First-principles data

With r²SCAN with a full core hole, we obtain for an O atom (neighbours Ga at 1.83 Å (which has 5 O), Zn at 1.96 Å (4 O), Zn at 1.98 Å (4 O)) in Ga-Zn-O in the amorphous phase (Ga:Zn at. ratio 1:1) (sample 3, generated by quenching, no defect introduced, smeared by 1 eV, energy axis anchored to the peak position measured for ZnO) (remark: not checked against measurements; a learned potential made the glass) a peak cross-section of the O K-edge absorption (1st of 3 peaks) of 0.85 Mb, a peak cross-section of the O K-edge absorption (2nd of 3 peaks) of 1.11 Mb and a peak cross-section of the O K-edge absorption (3rd of 3 peaks) of 0.36 Mb. With LAK with a full core hole on r²SCAN geometries, we obtain for an O atom (neighbours Ga at 1.89 Å (which has 4 O), Zn at 1.99 Å (4 O), Zn at 2.00 Å (4 O), Zn at 2.11 Å (4 O)) in Ga-Zn-O in the amorphous phase (Ga:Zn at. ratio 1:2) (sample 6, generated by quenching, no defect introduced, smeared by 1 eV, energy axis anchored to the peak position measured for ZnO) (remark: not checked against measurements; a learned potential made the glass) a peak cross-section of the O K-edge absorption (1st of 2 peaks) of 1.21 Mb and a peak cross-section of the O K-edge absorption (2nd of 2 peaks) of 0.42 Mb. With r²SCAN with a full core hole, we obtain for an O atom (neighbours Ga at 1.89 Å (which has 5 O), Ga at 1.96 Å (6 O), Ga at 1.98 Å (5 O), Ga at 2.04 Å (5 O)) in Ga-Zn-O in the amorphous phase (Ga:Zn at. ratio 5:1) (sample 8, generated by quenching, no defect introduced, smeared by 1 eV, energy axis anchored to the peak position measured for ZnO) (remark: not checked against measurements; a learned potential made the glass) a peak cross-section of the O K-edge absorption (1st of 2 peaks) of 1.65 Mb and a peak cross-section of the O K-edge absorption (2nd of 2 peaks) of 0.89 Mb. Calculations on an O atom (neighbours Zn at 1.98 Å (which has 4 O), In at 2.11 Å (5 O), In at 2.11 Å (6 O)) in amorphous In-Ga-Zn oxide (In:Ga:Zn = 2:3:1) (defect-free, quenched sample 8, 1 eV broadening, energy scale calibrated to ZnO's measured peak) with r²SCAN with a full core hole (remark: not checked against measurements; a learned potential made the glass) yield a peak cross-section of the O K-edge absorption (1st of 5 peaks) of 0.97 Mb, a peak cross-section of the O K-edge absorption (2nd of 5 peaks) of 0.74 Mb, a peak cross-section of the O K-edge absorption (3rd of 5 peaks) of 0.71 Mb, a peak cross-section of the O K-edge absorption (4th of 5 peaks) of 0.56 Mb and a peak cross-section of the O K-edge absorption (5th of 5 peaks) of 0.38 Mb. Calculations on an O atom (neighbours Ga at 1.89 Å (which has 4 O), In at 2.11 Å (5 O), In at 2.21 Å (6 O), In at 2.41 Å (6 O)) in In-Ga-O in the amorphous phase (In:Ga at. ratio 2:1) (sample 3, generated by quenching, no defect introduced, smeared by 1 eV, energy axis anchored to the peak position measured for ZnO) with LAK with a full core hole on r²SCAN geometries (remark: not checked against measurements; a learned potential made the glass) yield a peak cross-section of the O K-edge absorption (1st of 3 peaks) of 1.09 Mb, a peak cross-section of the O K-edge absorption (2nd of 3 peaks) of 0.47 Mb and a peak cross-section of the O K-edge absorption (3rd of 3 peaks) of 0.91 Mb. With LAK with a full core hole on r²SCAN geometries, we obtain for an O atom (neighbours Ga at 1.85 Å (which has 4 O), Ga at 1.86 Å (4 O), Zn at 2.00 Å (4 O); 3.36 Å from the defect) at an O vacancy (charge +2; the missing O was bonded to 2 Ga and 1 Zn; nearest metals Zn at 2.1 Å, Ga at 2.3 Å, Ga at 2.9 Å, Ga at 3.0 Å and Zn at 3.7 Å) in amorphous multicomponent oxide with In, Ga and Zn cations in a mole ratio of 1:2:1 (broadened by 1 eV, energy scale aligned to the experimental peak of ZnO) (remark: not checked against measurements; a learned potential made the glass) a peak cross-section of the O K-edge absorption (1st of 3 peaks) of 1.08 Mb, a peak cross-section of the O K-edge absorption (2nd of 3 peaks) of 0.87 Mb and a peak cross-section of the O K-edge absorption (3rd of 3 peaks) of 0.36 Mb. With r²SCAN with half a core hole, we obtain for an O atom (neighbours Zn at 1.86 Å (which has 4 O), In at 2.03 Å (5 O), In at 2.12 Å (5 O); 2.11 Å from the defect) at an O vacancy (charge +2; the missing O was bonded to 3 In; nearest metals In at 2.1 Å, In at 2.1 Å, In at 2.7 Å, Zn at 3.0 Å and In at 3.8 Å) in In-Zn-O in the amorphous phase (In:Zn at. ratio 5:1) (broadened by 1 eV, energy scale aligned to the experimental peak of ZnO) (remark: not checked against measurements; a learned potential made the glass) a peak cross-section of the O K-edge absorption (1st of 2 peaks) of 1.04 Mb and a peak cross-section of the O K-edge absorption (2nd of 2 peaks) of 0.90 Mb. Calculations on an O atom (neighbours Ga at 1.91 Å (which has 5 O), Ga at 2.00 Å (5 O), In at 2.10 Å (5 O)) in In-Ga-O in the amorphous phase (In:Ga at. ratio 1:2) (sample 3, generated by quenching, no defect introduced, smeared by 1 eV, energy axis anchored to the peak position measured for ZnO) with r²SCAN with a full core hole (remark: not checked against measurements; a learned potential made the glass) yield a peak cross-section of the O K-edge absorption (1st of 5 peaks) of 0.89 Mb, a peak cross-section of the O K-edge absorption (2nd of 5 peaks) of 0.82 Mb, a peak cross-section of the O K-edge absorption (3rd of 5 peaks) of 0.92 Mb, a peak cross-section of the O K-edge absorption (4th of 5 peaks) of 0.65 Mb and a peak cross-section of the O K-edge absorption (5th of 5 peaks) of 0.48 Mb. Calculations on an O atom (neighbours In at 2.11 Å (which has 6 O), In at 2.14 Å (5 O), In at 2.15 Å (6 O), In at 2.58 Å (7 O)) in In-Ga-O in the amorphous phase (In:Ga at. ratio 3:1) (sample 7, generated by quenching, no defect introduced, smeared by 1 eV, energy axis anchored to the peak position measured for ZnO) with r²SCAN with a full core hole (remark: not checked against measurements; a learned potential made the glass) yield a peak cross-section of the O K-edge absorption (1st of 3 peaks) of 0.99 Mb, a peak cross-section of the O K-edge absorption (2nd of 3 peaks) of 0.81 Mb and a peak cross-section of the O K-edge absorption (3rd of 3 peaks) of 0.35 Mb. With r²SCAN with half a core hole, we obtain for an O atom (neighbours Ga at 1.86 Å (which has 4 O), Ga at 2.09 Å (4 O), In at 2.17 Å (6 O), In at 2.33 Å (6 O); 2.36 Å from the defect) at an O vacancy (charge 0; the missing O was bonded to 1 In and 2 Ga; nearest metals In at 1.5 Å, Ga at 1.6 Å, Ga at 2.4 Å, Zn at 2.7 Å and In at 3.4 Å) in amorphous multicomponent oxide with In, Ga and Zn cations in a mole ratio of 3:1:1 (broadened by 1 eV, energy scale aligned to the experimental peak of ZnO) (remark: not checked against measurements; a learned potential made the glass) a peak cross-section of the O K-edge absorption (1st of 2 peaks) of 1.10 Mb and a peak cross-section of the O K-edge absorption (2nd of 2 peaks) of 1.39 Mb. Calculations on an O atom (neighbours Zn at 1.92 Å (which has 4 O), In at 2.10 Å (5 O), In at 2.11 Å (6 O)) in amorphous In-Zn oxide (In:Zn = 1:1) (defect-free, quenched sample 5, 1 eV broadening, energy scale calibrated to ZnO's measured peak) with LAK with a full core hole on r²SCAN geometries (remark: not checked against measurements; a learned potential made the glass) yield a peak cross-section of the O K-edge absorption (1st of 2 peaks) of 0.74 Mb and a peak cross-section of the O K-edge absorption (2nd of 2 peaks) of 0.84 Mb. Calculations on an O atom (neighbours Zn at 2.02 Å (which has 4 O), Zn at 2.03 Å (4 O), In at 2.20 Å (5 O), In at 2.24 Å (6 O)) in In-Zn-O in the amorphous phase (In:Zn at. ratio 1:3) (sample 6, generated by quenching, no defect introduced, smeared by 1 eV, energy axis anchored to the peak position measured for ZnO) with r²SCAN with a full core hole (remark: not checked against measurements; a learned potential made the glass) yield a peak cross-section of the O K-edge absorption (1st of 4 peaks) of 0.98 Mb, a peak cross-section of the O K-edge absorption (2nd of 4 peaks) of 0.80 Mb, a peak cross-section of the O K-edge absorption (3rd of 4 peaks) of 0.72 Mb and a peak cross-section of the O K-edge absorption (4th of 4 peaks) of 0.42 Mb. With r²SCAN with a full core hole, we obtain for an O atom (neighbours Ga at 1.79 Å (which has 4 O), Zn at 2.05 Å (4 O), In at 2.15 Å (5 O), Zn at 2.39 Å (4 O)) in amorphous multicomponent oxide with In, Ga and Zn cations in a mole ratio of 1:1:2 (sample 7, generated by quenching, no defect introduced, smeared by 1 eV, energy axis anchored to the peak position measured for ZnO) (remark: not checked against measurements; a learned potential made the glass) a peak cross-section of the O K-edge absorption (1st of 3 peaks) of 0.69 Mb, a peak cross-section of the O K-edge absorption (2nd of 3 peaks) of 0.79 Mb and a peak cross-section of the O K-edge absorption (3rd of 3 peaks) of 0.84 Mb. With LAK with a full core hole on r²SCAN geometries, we obtain for an O atom (neighbours Ga at 1.83 Å (which has 5 O), Zn at 1.84 Å (4 O), Zn at 1.97 Å (4 O)) in Ga-Zn-O in the amorphous phase (Ga:Zn at. ratio 2:1) (sample from quench run 8, no defects, structurally rearranged to lower energy, line broadening of 1 eV, absolute energy scale set by the measured peak of ZnO) (remark: not checked against measurements; a learned potential made the glass) a peak cross-section of the O K-edge absorption (1st of 3 peaks) of 1.00 Mb, a peak cross-section of the O K-edge absorption (2nd of 3 peaks) of 0.48 Mb and a peak cross-section of the O K-edge absorption (3rd of 3 peaks) of 0.48 Mb. Calculations on an O atom (neighbours Ga at 1.85 Å (which has 4 O), Ga at 1.88 Å (4 O), Zn at 1.96 Å (4 O); 3.54 Å from the defect) at an O vacancy (charge 0; the missing O was bonded to 1 Ga and 3 Zn; nearest metals Zn at 1.2 Å, Ga at 1.4 Å, Zn at 3.0 Å, Zn at 3.2 Å and Ga at 3.2 Å) in amorphous multicomponent oxide with In, Ga and Zn cations in a mole ratio of 1:3:2 (broadened by 1 eV, energy scale aligned to the experimental peak of ZnO) with r²SCAN with half a core hole (remark: not checked against measurements; a learned potential made the glass; includes a lasting rearrangement of the glass) yield a peak cross-section of the O K-edge absorption (1st of 4 peaks) of 1.16 Mb, a peak cross-section of the O K-edge absorption (2nd of 4 peaks) of 1.03 Mb, a peak cross-section of the O K-edge absorption (3rd of 4 peaks) of 0.53 Mb and a peak cross-section of the O K-edge absorption (4th of 4 peaks) of 0.47 Mb. Calculations on an O atom (neighbours Zn at 1.96 Å (which has 4 O), Zn at 2.01 Å (4 O), Zn at 2.04 Å (4 O), In at 2.17 Å (3 O); 2.91 Å from the defect) at an O vacancy (charge 0; the missing O was bonded to 2 In and 2 Zn; nearest metals In at 1.7 Å, Zn at 1.9 Å, Zn at 2.1 Å, In at 2.9 Å and Zn at 3.2 Å) in In-Zn-O in the amorphous phase (In:Zn at. ratio 1:5) (broadened by 1 eV, energy scale aligned to the experimental peak of ZnO) with LAK with a full core hole on r²SCAN geometries (remark: not checked against measurements; a learned potential made the glass; it may ionize in a larger cell) yield a peak cross-section of the O K-edge absorption (1st of 3 peaks) of 0.94 Mb, a peak cross-section of the O K-edge absorption (2nd of 3 peaks) of 1.07 Mb and a peak cross-section of the O K-edge absorption (3rd of 3 peaks) of 0.42 Mb.